1. Cu (space group Fm-3m), S on Cu's site, 108-site supercell: r²SCAN (remark: so small an offset may be numerical) S off-site displacement 0.05 Å